HSE06@PBE run on 4H-silicon carbide, (10-10) in-plane biaxial strain of -0.5% finished: calculated lowest direct band-gap energy E_dir = 4.404 eV [experiment: unstrained SiC (cubic, F-43m): smallest direct gap 6.0 eV (300 K)]